DFT results

tetragonal ScTaPd6 (P4/mmm, No. 123) / r²SCAN (remark: doubtful) / density of states within about 0.2 eV of the Fermi level: 0.206 states/eV per atom